With HSE06-D3(BJ)//r²SCAN+rVV10, we obtain for the reaction O-H* + HfCp(OMe)3 → O-Hf(C5H5)(OMe)2* + MeOH (HfCp(OMe)3 = (cyclopentadienyl)trimethoxohafnium) at a full inhibitor layer of butanethiol (bound by BuSH + OH* → C4H9S* + H2O; 3.3 per nm²) on amorphous HfO2 surface with an OH density of 6.7 nm⁻² (1.19 nm² cell) (remark: not checked against measurements; a surface atom is drawn up, over an unknown barrier; one patch of a glass that a learned potential made) a ΔE_rxn (separated reactants → adsorbed products) of 0.06 eV and a ΔEr for non-interacting reactants going to non-interacting products of 0.62 eV. Calculations on the reaction [C6H5N]H* + HfCl4 → [C6H5N]HfCl3* + HCl at a full inhibitor layer of aniline (bound by aniline → C6H6N* + ½ H2; 2.7 per nm²), less one molecule per cell, on bare tungsten(110) (1.48 nm² cell, gas at 10 Pa) with transition-state theory on rev-vdW-DF2//r²SCAN+rVV10 (remark: not checked against measurements; from a constrained structure, not a true saddle; with estimated vibrations) yield a log10 of the net rate per site in s⁻¹ at 150 °C, ignoring competing reactions of -0.5, a log10 of the net rate per site in s⁻¹ at 250 °C, ignoring competing reactions of 2.3 and a log10 of the net rate per site in s⁻¹ at 350 °C, ignoring competing reactions of 3.8. With transition-state theory on r²SCAN+rVV10, we obtain for the reaction AlHMe2 → AlC2H6* + H* (AlHMe2 = hydridodimethylaluminium) at a full inhibitor layer of (dimethylamino)trimethylsilane (bound by SiMe3(NMe2) + H* → SiC3H9* + C2H7N; 2.8 per nm²), less one molecule per cell, on amorphous SiO2 with 4.1 OH per nm² (1.45 nm² cell, gas at 10 Pa) (remark: not checked against measurements; one patch of a glass that a learned potential made; the slab has a lower form; with estimated vibrations) a log10 of the frequency factor for reaction of the adsorbed molecule in s⁻¹ at 250 °C of 13.3 and a common logarithm of the forward reaction rate coefficient (per second, from the adsorbed state) at 250 °C of 4.9. With r²SCAN+rVV10, we obtain for the reaction C6H18NSi2* → CH3* + C5H15NSi2* at a full inhibitor layer of hexamethyldisilazane (bound by SiMe3(NHSiMe3) → Si2C6H18N* + ½ H2; 1.7 per nm²) on clean (100) surface of TiN (1.78 nm² cell) (remark: an unconfirmed saddle; the saddle may be that of another motion) a dTS(Si–C) of the bond cleaved in the reaction of 2.01 Å and a lower limit of the transition-state imaginary frequency of 165 1/cm. With optB88-vdW//r²SCAN+rVV10, we obtain for (tert-butylimido)tris(dimethylamido)tantalum adsorbed on a full inhibitor layer of butanethiol (bound by BuSH → C4H9S* + ½ H2; 5.7 per nm²), less one molecule per cell, on bare Ru(0001) (1.57 nm² cell) (remark: not checked against measurements) an E_ads of the molecule (negative = bound) of -1.03 eV. With r²SCAN+rVV10, we obtain for HfCl4 adsorbed on a full inhibitor layer of 1,3-diisopropylimidazol-2-ylidene (bound by IiPr → IiPr*; 1.3 per nm²) on bare copper(111) (1.48 nm² cell) (remark: it binds more strongly between the inhibitors) a shortest Hf–H distance between the molecule and an inhibitor (Hf in the molecule, H in the inhibitor) of 3.17 Å, a height of the precursor's Hf relative to the undisturbed layer's topmost non-H atom of 0.9 Å and a net charge of the adsorbed molecule by Bader charge analysis of -0.03 e.